Simulation summary

* tetragonal Sc2GaN3 (I4/mmm): LDA formation energy -1.7 eV/atom